First-principles data

## Pt3Cu2 in #166
MACE-MPA-0 (machine-learned potential) results
bulk modulus: 209 GPa

## CoFe3PdNi in Pm
PET-OMat-S (machine-learned potential) results
bulk modulus: 142 GPa

## YZrCo2Al in #44
PET-OMat-S (machine-learned potential) results
bulk modulus: 114 GPa

## rock salt TaC in #225
PBEsol results
bulk modulus: 346 GPa
observed: bulk modulus = 330 GPa

## CaScCuSe3 in #11
PET-OMat-S (machine-learned potential) results
bulk modulus: 53 GPa

## In2AlPBi2 in I-4m2
PET-OMAD-S (machine-learned potential) results
bulk modulus: 44 GPa

## CrMoP2 in P-3m1, 1 + 1 superlattice
HSE06 results
bulk modulus: 228 GPa

## TiGaRuIr in R-3m, 2 + 2 superlattice
PBEsol results
bulk modulus: 243 GPa

## Mg2SiGeO6 in C2/m, 1 + 1 superlattice
rigid-ion Morse (force field) results
bulk modulus: 203 GPa

## ZnCN2 in #166
PET-OMAD-S (machine-learned potential) results
bulk modulus: 118 GPa

## Ni2Sn3 in #164
PBEsol results
bulk modulus: 95 GPa

## Ni2BC in #38, (1+1) SL
r²SCAN results
bulk modulus: 256 GPa

## Lu2BiO2 in #139
MACE-MPA-0 (machine-learned potential) results
bulk modulus: 76 GPa

## Ta2Mo3W3 in Pmmn, 2 + 2 superlattice
PET-OMAD-S (machine-learned potential) results
bulk modulus: 254 GPa

## CaCe3Se2S2 in #25, (2+2) SL
PET-OMat-S (machine-learned potential) results
bulk modulus: 59 GPa

## ordered CoNiSn0.5Si0.5 in #26, (1+1) SL
MACE-MPA-0 (machine-learned potential) results
bulk modulus: 166 GPa